DFT results

Sc2InN3 [P-3m1, trigonal] (-2.4% equibiaxial strain in (0001)) was studied in PET-MAD-S 1.6 (machine-learned potential), where its E_strain equals 20.43 meV per atom and its avg. in-plane stress (+ = tension) equals -12.17 GPa. Within PBEsol, Na2Ti2Sb2O [I4/mmm, tetragonal] is found to have an electronic density of states near the Fermi level (within about 0.2 eV) of 0.580 states/eV per atom and a max. atomic spin moment ms of 0.001 μ_B. In2Ga2P3Sb [Amm2, orthorhombic] was studied in PET-OMat-S (machine-learned potential), where its volume per atom equals 26 Å^3/atom. Within r²SCAN, Zn2SiGeP4 [Pc] (+2.4% biaxial strain in the (010) plane) is found to have an E_strain of 13.18 meV per atom and an avg. in-plane stress (+ = tension) of 4.392 GPa. Within LDA, Sr4SiIBr3 [P-43m, cubic] is found to have a volume per atom of 40 Å^3/atom. ordered Hg0.5Zn0.5Te [P-4m2, tetragonal] (ε_[110] = -0.75%, uniaxial) was studied in PBE+D4, where its E_strain equals 0.161 meV per atom and its uniaxial stress (+ tensile, − compressive) equals -0.200 GPa. TaSnSe4 [P-3m1, trigonal] (keeping the VSnSe4 lattice) was studied in r2SCAN+rVV10, where its electronic density of states near the Fermi level (within about 0.2 eV) equals 0.343 states/eV per atom. Within r2SCAN+rVV10, NbMoN2 [P-6m2, hexagonal] is found to have a theoretical band gap of 0.0 eV.